Calculated properties

orthorhombic Ba₄CuAgSi₆ (space group Fmm2, no. 42)
functional: DFT (PBEsol)
ρ: 4.926 g cm⁻³
nearest-neighbor distance averaged over all atoms: 2.734 Å
length of lattice vector a: 8.412 Å
unit cell dimension b: 9.815 Å
unit-cell parameter c: 14.52 Å
mean Ag-site bond distance (CN = 3): 2.502 Å

monoclinic dibarium germanate (space group P2₁/c, no. 14)
functional: r2SCAN meta-GGA
ρ: 5.723 g cm⁻³
nearest-neighbor distance averaged over all atoms: 2.005 Å
length of lattice vector a: 6.013 Å
unit cell dimension b: 7.611 Å
unit-cell parameter c: 11.83 Å
lattice parameter β (conventional cell): 118.1 deg
experiment: Ba2GeO4 (orthorhombic, Pnma): density 5.71 g/cm³

orthorhombic SrCu₃InO₄ (space group Ama2, no. 40)
functional: r2SCAN meta-GGA
ρ: 6.246 g cm⁻³
nearest-neighbor distance averaged over all atoms: 2.075 Å
length of lattice vector a: 8.975 Å
unit cell dimension b: 9.271 Å
unit-cell parameter c: 5.842 Å
average distance from the O site to the atoms in its nearest-neighbour shell: 2.122 Å

tetragonal Sc₂Ni₄AlSi₃ (space group P4̄m2, no. 115)
functional: DFT (PBEsol)
ρ: 5.252 g cm⁻³
nearest-neighbor distance averaged over all atoms: 2.375 Å
length of lattice vector a: 3.794 Å
unit-cell parameter c: 9.574 Å
mean Sc-site bond distance (CN = 16): 2.976 Å

VZrPtSe6 (space group P3m1)
functional: rev-vdW-DF2
ρ: 6.763 g cm⁻³
nearest-neighbor distance averaged over all atoms: 2.581 Å
length of lattice vector a: 3.673 Å
unit-cell parameter c: 17.05 Å
mean Zr-site bond distance (CN = 6): 2.681 Å

tetragonal NaBaOH (space group P4/nmm, no. 129)
functional: r2SCAN meta-GGA
ρ: 4.294 g cm⁻³
nearest-neighbor distance averaged over all atoms: 2.275 Å
length of lattice vector a: 4.041 Å
unit-cell parameter c: 8.398 Å
mean Na-site bond distance (CN = 5): 2.193 Å

trigonal ScAl₃S₄F₄ (space group P3m1, no. 156)
functional: HSE06+D3
ρ: 2.227 g cm⁻³
nearest-neighbor distance averaged over all atoms: 1.891 Å
length of lattice vector a: 7.412 Å

hexagonal Mn₃CdGe₂ (space group P6/mmm, no. 191)
functional: DFT (PBEsol)
ρ: 7.406 g cm⁻³
nearest-neighbor distance averaged over all atoms: 2.489 Å
length of lattice vector a: 5.368 Å
unit-cell parameter c: 3.796 Å
mean Cd-site bond distance (CN = 6): 2.684 Å